SrCaSi (Pnma)
functional: evGW0 from r2SCAN
minimum direct band gap (evGW0): 1.08 eV

H2 Na1 Pd1 Rb1 (No. 129)
functional: evGW0 from PBE
minimum direct band gap (evGW0): 1.90 eV

CsLaF4 (P4/mmm)
functional: evGW0 from PBE
minimum direct band gap (evGW0): 10.28 eV

TlIO3 (R3m)
functional: evGW0 from PBE
minimum direct band gap (evGW0): 4.31 eV